First-principles data

PBEsol on r²SCAN+rVV10 geometries run on Pca2_1 HfO2 (101) slab in vacuum (8 cation layers), c as the polar axis, 1 O removed from each side per 36 Å² cell, 2 F added for every O removed (remark: not checked against measurements; includes the effect of the field from its faces' net charge; the bare film is only metastable; it may have no barrier to the lower form; only metastable) finished: substitution energy per O replaced with 2 F, relative to the clean slab, with HF as reactant and H2O as by-product (negative if exothermic) = -3.116 eV
one-shot HSE06 on r²SCAN+rVV10 orbitals and geometries run on Pca2_1 Hf0.5Zr0.5O2 (101) slab in vacuum (8 cation layers), c as the polar axis, Hf and Zr alternating plane by plane, 37 Å² slab cell carrying 1 added Cl⁻ on its positive face and the same number of added H⁺ on its negative face (remark: not checked against measurements; the bare film is only metastable) finished: HCl uptake energy of the bare film, normalised to the number of charge pairs placed on its faces (negative if favourable) = -3.297 eV
r²SCAN on r²SCAN+rVV10 geometries run on a free-standing (101) film of 6 cation layers cut from polar orthorhombic (Pca21) ZrO2, polar axis c, 1×2 cell, with 1 × (O²⁻ added on the positive face and O²⁻ taken off on the negative face) per 74 Å² cell (remark: not checked against measurements; the bare film is only metastable) finished: surface charge-pair formation energy E_f with respect to the clean film (per pair, negative when favoured) = -1.054 eV